Calculated properties

According to MACE-MPA-0 (machine-learned potential), NiPdAu2Sb8 [I4/mmm] (remark: without LO-TO splitting) has a highest optical phonon frequency at Γ of 132 cm⁻¹.
According to r²SCAN+D4, NaAlS2 [R-3m] has a volume per atom of 21.2 Å^3/atom.
At the PBEsol level, Cu3ScAl2O6 [C2/m] shows a G_VRH of 67.25 GPa, a VRH Young's modulus of 178.0 GPa, a highest Γ-point phonon frequency of the simulation cell of 733.3 cm⁻¹, an alloy formation enthalpy from the R-3m parent compounds CuAlO2 and CuScO2 of 31.96 meV/atom, a Voigt-Reuss-Hill Poisson ratio ν_VRH of 0.324 and a polycrystalline P-wave velocity of 7.215 km/s.
At the PBEsol level, ordered Mg0.75Zn0.25Se [R-3m] shows a volume per atom of 19.8 Å^3/atom.
At the AM05 level, Be4Se3O [Amm2] shows a hole effective mass (harmonic mean over directions) of 0.406 m_0.
According to r2SCAN, InGa5P3Sb3 [P3m1] has a unit cell dimension a of 4.127 Å, a length of lattice vector c of 20.63 Å, a D_calc of 5.030 g/cm3, a ⟨dNN⟩ of 2.492 Å, a shortest Sb–X distance (X in the first shell) of 2.580 Å and a distance from Sb to its farthest first-shell neighbor of 2.716 Å.
At the r2SCAN level, K2NaLiZn2Se4 [C222] shows a static εr of 12.5.
According to rigid-ion Morse (force field), Mg2SnGeO6 [C2/m] (remark: without LO-TO splitting) has a highest optical phonon frequency at Γ of 828 cm⁻¹.
At the r2SCAN level, Ga3Al2P2Sb3 [R3m] shows a lowest optical-branch frequency at the BZ center (negative for an imaginary mode) of 38.12 cm⁻¹.
At the PET-OMat-S (machine-learned potential) level, GaAl2InAs2PSb [Pm] shows an incompressibility of 56 GPa.
According to r2SCAN, CdSiN2 [I-42d] has a unit cell dimension a of 4.801 Å, a length of lattice vector c of 8.165 Å, a D_calc of 5.947 g/cm3, a ⟨dNN⟩ of 1.880 Å, a shortest N–X distance (X in the first shell) of 1.747 Å and a distance from N to its farthest first-shell neighbor of 1.747 Å.
At the PBEsol level, PbCd5S6 [R3] shows an incompressibility of 51 GPa.
According to PBEsol, Sr2LuWO6 [C2/m] has a volume per atom of 13.4 Å^3/atom.
According to RS-DDH, AgSnGaF6 [P3] (under biaxial strain of -3% in the (0001) plane) has a theoretical direct gap Eg,dir of 6.560 eV.
At the PBEsol level, NaLiSe [P4/nmm] shows an average electron effective mass of 0.23 m_0.
At the HSE06 level, HfIr2Cu [I4/mmm] shows a theoretical bandgap energy of 0.00 eV.